monoclinic HfO2, H(i)-La(Hf) pair, in its lowest form at each charge
functional: DFT-HSE06
remark: not checked against measurements
relaxation volume (charge +1, Fermi level at the valence band top): 14.2 Å³
relaxation volume (charge +1, Fermi level at the conduction band bottom): 14.2 Å³